When the (20-1) surface of Ag3SbS4 in C2 is calculated with r2SCAN+rVV10 (remark: perhaps lowered by a distortion), the surface energy γ is 0.42 J m⁻².